DFT results

rocksalt InAs, -4.5% uniaxial strain along [110]
functional: r²SCAN+D3(BJ)
mean density of states in a window of roughly ±0.2 eV centred on E_F: 0.492 states/eV per atom
average electron speed at the Fermi level: 7.984 10⁵ m/s
uniaxial stress σ (positive in tension): -4.014 GPa

ZnNiCu (space group Imma)
functional: r²SCAN
mean density of states in a window of roughly ±0.2 eV centred on E_F: 0.526 states/eV per atom
direction-averaged ω_p: 5.798 eV
product of resistivity and electron mean free path, averaged over directions: 8.227 10⁻¹⁶ Ω m²

V4AuC2P (space group P-6m2), on the lattice of Ta4AuC2P
functional: r²SCAN+SOC
mean density of states in a window of roughly ±0.2 eV centred on E_F: 0.714 states/eV per atom

Sr2ScWS3O3 (space group Cm)
functional: vdW-DF-cx
remark: doubtful: a missing or small moment may come from starting with too little spin, or none
mean density of states in a window of roughly ±0.2 eV centred on E_F: 0.262 states/eV per atom